DFT results

* ordered HgSe₀.₂₅S₀.₅Te₀.₂₅ [Pm]: LDA energy of mixing from Hg4S3Te and Hg4Se3Te in the Amm2 structure 4.404 meV/atom, highest zone-centre vibration of the computed cell 260.5 cm⁻¹
* ordered HgSe₀.₅S₀.₂₅Te₀.₂₅ [Amm2]: r²SCAN+D3(BJ)-ATM energy of mixing from Hg4S3Te and Hg4Se3Te in the Amm2 structure 4.517 meV/atom